{"formula": "tetragonal Au2CuMn", "sg": "P4/mmm, No. 123", "case": "197Au nuclear gamma resonance (NGR) spectrum", "xc": "r2SCAN", "gold quadrupole splitting Δ [mm/s]": -0.58, "V_zz at the Au nucleus [×10²¹ V/m²]": -5.42, "electric field gradient asymmetry η at the gold nucleus": 0.00}
{"formula": "Bi2Te3(0001) covered by orthorhombic BaTiO3(010)", "xc": "r2SCAN+rVV10 with HSE06 band edges", "VBM of BaTiO3 relative to Bi2Te3 [eV]": -2.04, "CBM of BaTiO3 relative to Bi2Te3 [eV]": 1.39}